Computed values

V₄₈ON₃₀ (space group R3̄), spin-paired calculation / r²SCAN / mass density 6.19 g/cm3 / cohesive energy Ec 5.84 eV/atom / electronic density of states at the Fermi level N(EF) 0.57 per eV per atom
Sr₃Ga₂O₆ (space group R3̄) / HSE06 / calculated direct band gap 4.44 eV / calculated band gap with SOC 4.42 eV
Zr₄N(1 1 0) slab (space group Cmce) / r²SCAN / γ_surf 2.1 J/m2
Hf₇RuPd₁₆Sn₈ (space group Fm3̄m) / r²SCAN / calculated bandgap 0.0 eV
Sn₅SbTe₄ (space group I4/m) / r2SCAN+rVV10 / heat of formation -0.2 eV/atom
HfV₂O₆(0 0 1) slab (space group C2/m), on: cation, u: V 2.5 / r2SCAN+U with 2.5 eV on V (remark: with the H2O split) / H₂O adsorption energy at a metal or metalloid cation site -0.81 eV / ΔΔE_ads(H₂O − NH₃) at a metal/metalloid ion site 0.11 eV
sarcopside-type nickel orthophosphate(1 0 2) slab (space group P2₁/c) / r2SCAN+U+rVV10 / γ_surf 0.9 J/m2
BaW₂O₆ (space group Cmcm) / HSE06 / net spin moment 0.1 μ_B/atom
Sr₁₆WSi₇O₃₂ (space group P1) / r2SCAN0 / mass density 4.83 g/cm3
Ge₅Te₆ (space group C2/m) / r²SCAN / heat of formation 0.0 eV/atom
Sr₄Ca₁₁CrO₁₆ (space group I4/mmm) / r2SCAN0 / volume 14 Å^3/atom
YZr₂N₃(011̄2) slab (space group P3̄m1) / r²SCAN (remark: on (01−12), next to N and Y) / r2SCAN E_act for surface dissociation of H₂ (gas-phase initial state) 0.261 eV / r2SCAN H₂* dissociation barrier 0.37 eV / ETS for H₂ dissociation in r2SCAN 0.26 eV / r2SCAN final-state (FS) energy of H₂ split into neighbouring adsorbates -0.16 eV